[a mean-field microkinetic model on optB88-vdW//rev-vdW-DF2 (worse than guessing on published processes)] thermal ALD of TiSi2 on Si-terminated C49-TiSi2(021) (axes a < c < b) from Ti(CH3)2Cp2, then SiH4, then H2, doses: 10 Pa for 2 s then 100 Pa for 10 s then 100 Pa for 10 s, with 5 s purges (remark: this model missed its lab check; the model has no sink for the precursor's carbon, so any that stays limits growth; no growth of TiSi2, with solid SiC favoured; that may be false, as this functional puts deposition too far uphill): net Si growth per cycle (100 °C) = 0.00 atoms/nm², net Ti growth per cycle (100 °C) = 0.00 atoms/nm², net Si growth per cycle (200 °C) = 0.00 atoms/nm², net Ti growth per cycle (200 °C) = 0.00 atoms/nm², net Si growth per cycle (300 °C) = 0.00 atoms/nm², net Ti growth per cycle (300 °C) = 0.00 atoms/nm²
[a mean-field microkinetic model on rev-vdW-DF2 (worse than guessing on published processes)] thermal ALD of TiSi on Si-terminated TiSi(210) (axes b < c < a) from TiBr4, then Si2Cl6, then H2, doses: 10 Pa for 2 s then 100 Pa for 10 s then 100 Pa for 10 s, with 5 s purges (remark: this model missed its lab check; some by-products' volatility is assumed; no growth of TiSi; that may be false, as this functional puts deposition too far uphill): net Si growth per cycle (200 °C) = 0.00 atoms/nm², net Ti growth per cycle (200 °C) = 0.00 atoms/nm²
[a mean-field microkinetic model on RPBE//rev-vdW-DF2 (worse than guessing on published processes)] thermal ALD cycle Ta(CH₃)₃Cl₂ → purge → SiH₃N(CH₃)₂ → purge for TaSi₂ on the Si-terminated (101̄2) surface of TaSi₂, doses: 10 Pa for 2 s then 100 Pa for 10 s, with 5 s purges (remark: this model missed its lab check; the model has no sink for the precursor's carbon, so any that stays limits growth; saturation is unsure, as dense layers rebuild the surface; no growth of TaSi2, with solid Si3N4 favoured; that may be false, as this functional puts deposition too far uphill): net Si growth per cycle (100 °C) = 0.00 atoms/nm², net Ta growth per cycle (100 °C) = 0.00 atoms/nm²
[a mean-field microkinetic model on rev-vdW-DF2 (worse than guessing on published processes)] thermal ALD of ZrSi2 on Si-terminated ZrSi2(021) (axes c < a < b) from Zr(N(CH3)2)3Cp, then SiCl4, then H2, doses: 10 Pa for 2 s then 100 Pa for 10 s then 100 Pa for 10 s, with 5 s purges (remark: this model missed its lab check; the model has no sink for the precursor's carbon, so any that stays limits growth; no growth of ZrSi2, with solid Si3N4 favoured; that may be false, as this functional puts deposition too far uphill): net Si growth per cycle (400 °C) = 0.0055 atoms/nm², net Zr growth per cycle (400 °C) = 0.00 atoms/nm²